* HfSe [P63/mmc]: LDA DOS near E<sub>F</sub> (about ±0.2 eV) 0.271 states/eV per atom, average electron speed at the Fermi level 5.052 10⁵ m/s, total energy with respect to the P-6m2 structure 88.91 meV per atom
* RbLiCdSe2 [I-4m2]: DD-PBE0 calculated lowest direct bandgap 2.686 eV
* LaLuZrGa2 [F222]: HSE06 calculated band-gap energy 0.00 eV
* CaLaPd<sub>6</sub>Au<sub>4</sub> [Immm, No. 71]: MACE-MPA-0 (machine-learned potential) lowest ω<sub>opt</sub>(Γ) (< 0 if imaginary) -37.26 cm-1